{"formula": "W", "sg": "Im-3m, No. 229", "case": "Ni randomly substituted for W, concentration of 3.0 per 100 host sites", "xc": "PBEsol", "shortest Ni–Ni distance [angstrom]": 2.71, "shortest Ni–W distance [angstrom]": 2.66, "shortest W–W distance [angstrom]": 2.66}